DFT results

Crystal & Space group & Theory & Formation energy [eV per atom] \\
\hline
LaAu & R3̄m, #166 & r2SCAN & -0.80 \\